DFT results

crystal, system, functional, remark, shortest bond from adsorbate C to surface Rh [Å], C-C bond length within the adsorbate [Å], C-O bond length within the adsorbate [Å]
CCO adsorbed on the Rh(211) surface precovered with 5.6 × 10^14 O atoms/cm², lateral cell area: 1.07 nm², rev-vdW-DF2, the search may have missed a lower arrangement of the layer, 2.06, 1.47, 1.19